Computed values

crystal  system  functional  remark  effective correlation energy U (charge -1) [eV]
interstitial C near the interface of SiO2 on 4H-SiC(11-20)  0.7 Å into the amorphous SiO2 from interface 2, bonded to 1 C + 1 O at charge +2, bonded to 1 O + 2 Si at charge -2  HSE  one site in one model; includes a wider rearrangement of the stack; the defect moves or rebonds away from this site; its depth differs with its charge; this method missed its lab check  1.57